Simulation summary

When Ga-site Si at the 30° As-core Shockley partial in GaAs in F4̄3m (Burgers vector 1/6⟨112⟩, line along ⟨110⟩, glide plane (111), core structure: glide set, with its core atoms paired along the line, one defect per 16.0 Å of line) is calculated with HSE06 on r2SCAN geometries (remark: the same calculation in r2SCAN missed its lab check in Si; includes the potential of a charged line, which depends on the cell), the E_b to the dislocation (q = +1, E_b > 0 attractive) is 0.08 eV.
When F_C at the Si-core 90° Shockley partial in the basal plane of SiC in P6₃mc (4H polytype, Burgers vector 1/3⟨1-100⟩, line along ⟨11-20⟩, glide plane (0001), core structure: glide set, with the double-period reconstruction, one defect per 12.3 Å of line) is calculated with r²SCAN (remark: this method missed its lab check in Si), the E_b to the dislocation (q = +1, E_b > 0 attractive) is 2.34 eV, the E_b to the dislocation (q = 0, E_b > 0 attractive) is 3.08 eV and the E_b to the dislocation (q = -1, E_b > 0 attractive) is 3.62 eV.
When lanthanum interstitial at the 90° Shockley partial in Si in Fd3̄m (Burgers vector 1/6⟨112⟩, line along ⟨110⟩, glide plane (111), core structure: glide set, with the double-period reconstruction, one defect per 15.4 Å of line) is calculated with HSE06 on r2SCAN geometries (remark: the same calculation in r2SCAN missed its lab check), the defect–dislocation interaction energy, attraction counted as positive, Fermi energy 0.09 eV above the valence band edge is 3.27 eV and the defect–dislocation interaction energy, attraction counted as positive, Fermi energy 0.97 eV above the valence band edge is 2.53 eV.
When substitutional Os (Mo site) at the 1/2⟨111⟩ dislocation of screw character in Mo in Im3̄m (Burgers vector 1/2⟨111⟩, line along ⟨111⟩, one defect per 8.1 Å of line) is calculated with r2SCAN on PBEsol geometries (remark: this method missed its lab check in other metals), the binding energy to the dislocation (positive = attractive) is 0.41 eV.
We ran HSE06 on r2SCAN geometries on substitutional P on the N site at a pure-screw threading dislocation (b = c) in GaN in P6₃mc (Burgers vector [0001], line along [0001], lowest core structure found, one defect per 10.4 Å of line) (remark: the same calculation in r2SCAN missed its lab check in Si; the core shifts or is rebuilt, so it depends on the defects' spacing) and found that its defect–dislocation interaction energy, attraction counted as positive, Fermi energy 1.36 eV above the valence band edge is 4.01 eV and its defect–dislocation interaction energy, attraction counted as positive, Fermi energy 3.07 eV above the valence band edge is 3.11 eV.
We ran PBEsol on Ir solute substituting for Cu at the edge dislocation with Burgers vector 1/2⟨110⟩ in Cu in Fm3̄m (Burgers vector 1/2⟨110⟩, line along ⟨112⟩, glide plane (111), one defect per 8.7 Å of line) (remark: the same calculation in r2SCAN missed its lab check) and found that its binding energy to the dislocation (positive = attractive) is 0.07 eV.
When interstitial H at the 1/2⟨110⟩ edge dislocation in Ir in Fm-3m (Burgers vector 1/2⟨110⟩, line along ⟨112⟩, glide plane (111), one defect per 9.4 Å of line) is calculated with r2SCAN on PBEsol geometries (remark: this method missed its lab check in other metals), the binding energy to the dislocation (positive = attractive) is 0.74 eV.